Calculations on AuBrCl2 in C2221, no. 20 with rev-vdW-DF2 yield a calculated minimum vertical gap between the valence and conduction bands of 0.74 eV.
Calculations on ScNbSnB2 in P3m1 with PBEsol, quasi-harmonic to first order yield an average linear thermal expansion coefficient at 300 K (PBEsol) of 7.2 ppm/°C, an average linear thermal expansion coefficient from 300 to 1000 K calculated with PBEsol of 8.6 ppm/°C, a PBEsol Grüneisen parameter γ at 300 K of 1.40 and a PBEsol thermal pressure coefficient at 300 K of 3.22 MPa/K.
With r²SCAN+D4, we obtain for BiBr2LiSe in Cmc21, no. 36 an average volume per atom of 26.0 A^3/atom.
Calculations on LaN2Sr2 in P-3m1, no. 164 with optB86b-vdW yield a magnetic moment per atom of 0.00 μB per atom.
With DFT (r2SCAN), we obtain for CoSiTh in P4/nmm, no. 129 a magnetic moment per atom of 0.41 μB per atom.
With optB86b-vdW, we obtain for BrCl2In2Rb in Immm, no. 71 an average volume per atom of 34.4 A^3/atom.
With DFT (r2SCAN), we obtain for PbRbSc in P4/nmm, no. 129 a magnetic moment per atom of 0.00 μB per atom.
With AMSET (r²SCAN's bands fitted to HSE06's, with spin-orbit coupling), we obtain for CaO in P63/mmc, no. 194 (temperature: 300, bands: hse06, carriers: holes, doping: 19) a p-type Seebeck coefficient S (10¹⁹ cm⁻³, 300 K, AMSET) of 277 uV/K.
Calculations on Hf4O16Si3Ti in Cm, no. 8 with r²SCAN+rVV10 yield an enthalpy of formation of -3.50 eV atom⁻¹.
With the Bethe-Salpeter equation (on r²SCAN's bands, from G0W0's gap), we obtain for As2Cs2Ga2O7 in Imm2, no. 44 a calculated first bright exciton energy (based on the G0W0 gap) of 5.46 eV.
Calculations on F4NaPr in P3, no. 143 with hybrid DFT (HSE06) (remark: 4f levels left out) yield a calculated bandgap of 9.71 eV.
Calculations on C2HfTa in P4/mmm, no. 123 with phonons alone in PBEsol, at 300 K yield an electron MFP at 300 K of 7.1 nm.
With DFT (r2SCAN), we obtain for Ge2Hf2Mo in P4/mbm, no. 127 (ISPIN = 1) an average volume per atom of 17.4 A^3/atom.
With DFT (r2SCAN), we obtain for Nb4N5 in I4/m a photon-energy span of the hyperbolic band of 0.69 eV, a C* of 20, a lightness in CIE L*a*b* colour space of 82, a color coordinate a* of -1, a b* value of 20 and a minimum ħω_p over polarizations of 2.90 eV.
Calculations on Li2NaSb in F-43m, no. 216 with DFT (r2SCAN) yield a density of 3.12 g/cm^3, an energy above the convex hull of competing phases of 119 meV/atom and a crystal binding energy relative to isolated atoms of 2.27 eV atom⁻¹.
Calculations on BrGaSe in R3m, no. 160 with HSE06+D3 yield an energy above the convex hull of competing phases of 13 meV/atom.
Calculations on B3LiRh6Si in P-6m2, no. 187 (temperature: 300) with PET-OMAD, anharmonic (SCPH), on a structure that the potential relaxed and DFT didn't yield a lowest static mode wavenumber in the superlattice at 300 K from SCPH using a machine-learned force field of 50 cm^-1, a static frequency of the softest cell-doubling mode at 300 K (SCPH, machine-learned potential) of 50 cm^-1, a lattice anharmonicity σ from SCPH calculations at 300 K with a machine-learned force field of 0.28, a vibrational free energy at 300 K from SCPH with a machine-learned potential of 17.4 meV/atom and a dynamical stabilization temperature (SCPH, machine-learned potential) of 0.0 K.
Calculations on Ga2S6SiSn in P1, no. 1 with r²SCAN, of the electrons alone, at long wavelengths yield a birefringence Δn of 0.192 and a RI of 2.413.
With DFT (r2SCAN), we obtain for AlBa2NbO6 in Fm-3m, no. 225 an inverse absorption coefficient α⁻¹ at 30.4 nm from time-dependent density functional theory of 16.7 nm, an inverse absorption coefficient α⁻¹ at 58.4 nm from time-dependent density functional theory of 4.4 nm, a TDDFT reflectance at 30.4 nm of 1.46 % and a TDDFT reflectance at 58.4 nm of 18.6 %.
Calculations on AsBiO6Sb2 in P21, no. 4 with r²SCAN+rVV10 yield an average volume per atom of 16.3 A^3/atom.
Calculations on BiIO in C2/m, no. 12 with r²SCAN+D4 yield an enthalpy of formation of -0.97 eV atom⁻¹.
Calculations on As2BeCa in P4/nmm, no. 129 with r²SCAN+rVV10 yield an enthalpy of formation of -0.80 eV atom⁻¹.
With DFT (r2SCAN), we obtain for MoB2C in R-3m a magnetic moment per atom of 0.00 μB per atom.
With DFT (r2SCAN), we obtain for P2RuSi2 in Cc, no. 9 a high-frequency dielectric constant of 16.10, a minimum optical vibrational frequency of 139 cm^-1, a highest Γ-point phonon frequency including LO–TO splitting of 534 cm^-1, a largest principal refractive index of 4.07 and a mean Born dynamical charge on Ru of -4.96 e.